Ho2SiO4S in Pbcm, #57 by r²SCAN -> mean Bader basin volume (Ho) 13.3 Å³, mean Bader basin volume (Si) 2.7 Å³, mean Bader basin volume (O) 13.2 Å³, mean Bader basin volume (S) 27.1 Å³
BiMnO2Cl in P21/m, #11 by HSE -> computed band gap 3.8 eV
ErSb2O4Cl in P4/mmm by r²SCAN -> formation energy -2.2 eV/atom
La2ZnSn2 in C2/m by r²SCAN -> colour CIELAB (L*) 77, colour CIELAB (a*) -2, colour CIELAB (b*) 2, colour CIELAB (C*) 3
LaCuAl in C2/m, #12 by r²SCAN -> nearest neighbours (Cu–Al) 2.50 Å, nearest neighbours (La–Cu) 2.86 Å
MnAuAl in P63/mmc, #194 by r²SCAN -> electrons per atom (filled shells, Mn 3d) 5.6, band centre from the Fermi level (filled shells, Mn 3d) -3.34 eV, electrons per atom (filled shells, Au 5d) 9.6, band centre from the Fermi level (filled shells, Au 5d) -6.02 eV, electrons per atom (filled shells, Al 3p) 2.7, band centre from the Fermi level (filled shells, Al 3p) -4.02 eV
Ca3MnCl8 in R-3m by r2SCAN+U+rVV10 -> mean Bader charge (Ca) 1.59 e, mean Bader charge (Mn) 1.46 e, mean Bader charge (Cl) -0.78 e
ordered Ba0.2Ca0.8Se in C2/m, #12 by r2SCAN+rVV10 -> hole mass (at 22° from [101]) 0.75 m_e, hole mass (at 3° from [10−1]) 0.83 m_e, hole mass (along b) 0.84 m_e